{"compound": "monoclinic Li₆Ge₂O₇", "space_group": "No. 14", "method": "r2SCAN shifted to the HSE06 gap", "energy at which direct absorption first reaches 1 per micrometre [eV]": 5.99, "calculated energy difference ΔE (absorption onset minus band gap) [eV]": 0.08, "energy at which direct absorption first reaches 10 per micrometre [eV]": 6.53, "direct absorption coefficient at 589 nm [per μm]": 0.00, "theoretical maximum power conversion efficiency of a 0.5 μm thick solar cell from direct absorption [%]": 0.0}
{"compound": "monoclinic K₅TcO₆", "space_group": "No. 12", "method": "r2SCAN", "energy separation ΔE to the next valence band [eV]": 0.00}
{"compound": "monoclinic Gd₃Cu₂Ge₄", "space_group": "No. 12", "method": "r2SCAN", "ρ × λ (worst axis) [×10⁻¹⁶ Ω m²]": 45.4, "spin polarization P of the electric current [%]": 39}
{"compound": "ScRu2Ga2", "space_group": "P4/mbm", "method": "r2SCAN", "electric field gradient Vzz at Sc [×10²¹ V/m²]": 2.33, "η of the EFG at Sc": 0.00, "absolute value of eQV_zz/h at the scandium nucleus [MHz]": 12.4, "Sc NQR frequency ν_NQR (highest line) [MHz]": 2.66, "electric field gradient Vzz at Ru [×10²¹ V/m²]": -5.86, "η of the EFG at Ru": 0.10}
{"compound": "Ti2Mn2RuIrSi2", "space_group": "P-4m2", "system": "193Ir Mössbauer spectrum", "method": "r2SCAN", "Ir isomer shift δ (vs. Ir metal) [mm/s]": 0.56}
{"compound": "orthorhombic LaBiGeO₅", "space_group": "No. 61", "method": "r2SCAN", "volume [A^3/atom]": 16}
{"compound": "tetragonal Cu₂AuInS₄", "space_group": "No. 121", "method": "r2SCAN", "ε1 at 633 nm": 0.85, "absorptive part ε2 of the complex permittivity for 633 nm light": 0.72}
{"compound": "monoclinic Mg₄Ag₅Ga₂", "space_group": "No. 12", "method": "r2SCAN", "unscreened Drude plasma frequency ħω_p [eV]": 6.18, "minimum principal-axis bare plasma energy ħω_p,min [eV]": 5.95, "lowest plasmon energy [eV]": 10.15, "−ε′/ε″ (633 nm)": 0.69, "total solar absorptance of an opaque surface [%]": 24, "visible transmittance T_vis at a film thickness of 10 nm [%]": 19}
{"compound": "rhombohedral Tl₃Pr₃HfS₈", "space_group": "No. 166", "method": "r2SCAN+rVV10", "E_form [eV atom⁻¹]": -1.7}
{"compound": "Y5PdS4", "space_group": "C2/m", "method": "r2SCAN", "elastic constant C46 [GPa]": -15.1}
{"compound": "LaPd2Al8", "space_group": "C2/m", "method": "r2SCAN", "shear elastic modulus [GPa]": 61.0, "Young's modulus (Y) [GPa]": 152, "transverse contraction ratio": 0.25, "calculated density [g/cm3]": 4.79, "bulk modulus under hydrostatic loading [GPa]": 102, "Ranganathan–Ostoja-Starzewski anisotropy index": 0.45}
{"compound": "rhombohedral Y₂RhAl₃", "space_group": "No. 166", "method": "r2SCAN", "⟨q_Bader⟩(Y) [e]": 1.48, "⟨q_Bader⟩(Rh) [e]": -2.50, "⟨q_Bader⟩(Al) [e]": -0.15}